DFT results

At the r2SCAN+rVV10 level, MoBr6 (R-3) shows a closest Mo–Br contact distance of 2.46 Å. At the r²SCAN level, Sc4C2O (R-3m) shows a closest Sc–C contact distance of 2.23 Å and a closest Sc–O contact distance of 2.32 Å. At the r²SCAN level, Fe3AuAl4 (P4/mmm) shows a closest Fe–Al contact distance of 2.47 Å and a closest Au–Al contact distance of 2.69 Å. According to r²SCAN, CaPbGa4O8 (Imm2) has a closest Ga–O contact distance of 1.83 Å, a closest Ca–O contact distance of 2.36 Å and a closest Pb–O contact distance of 2.41 Å. According to r²SCAN, Ba2Ag5Al5 (Amm2) has a closest Ag–Al contact distance of 2.64 Å and a closest Ba–Ag contact distance of 3.45 Å. According to r²SCAN, Sc2Mo4In3C3 (C2/c) has a closest Mo–C contact distance of 2.09 Å, a closest Sc–C contact distance of 2.28 Å and a first-neighbor distance r(In–In) of 2.98 Å. According to r²SCAN, Ti4GaC2Sb (P-6m2) has a closest Ti–C contact distance of 2.13 Å, a closest Ti–Ga contact distance of 2.83 Å and a closest Ti–Sb contact distance of 2.89 Å. According to r²SCAN, Mg2SiS4 (I-42m) has a closest Si–S contact distance of 2.13 Å and a closest Mg–S contact distance of 2.46 Å. At the r²SCAN level, SrMg3Pd (P21/m) shows a closest Mg–Pd contact distance of 2.71 Å and a closest Sr–Pd contact distance of 3.10 Å. According to r²SCAN, FeCoIr (I4mm) has a closest Fe–Co contact distance of 2.45 Å and a closest Fe–Ir contact distance of 2.57 Å. According to r2SCAN+U, Mg30MnFeO32 (Pmmm) has a closest Mg–O contact distance of 2.05 Å, a closest Fe–O contact distance of 2.10 Å and a closest Mn–O contact distance of 2.15 Å. At the r2SCAN+rVV10 level, C15H10MnO7 (C2/c) shows a closest H–O contact distance of 0.97 Å, a closest H–C contact distance of 1.08 Å, a closest C–O contact distance of 1.22 Å, a first-neighbor distance r(C–C) of 1.38 Å and a closest Mn–O contact distance of 2.13 Å.